Calculated properties

Calculations on Ga2SeS in P3m1 with BEEF-vdW yield a volume per atom of 25.3 Å^3/atom.